Formula	Case	Method	⁶⁹Ga quadrupole coupling constant [MHz]	Integrated spin magnetization in the atom's Voronoi volume [electrons]
GaN (gallium(III) nitride)	As-Li pair (As_{N}–Li_{Ga}), charge -1, spin 1/2, about C3v symmetry, nucleus: Ga with 3 N at 1.93 to 1.95 Å and 1 As at 2.30 Å, 2.3 Å from the atom with the most spin, mean of 3 alike	r²SCAN on HSE06 geometries	-7.15	0.023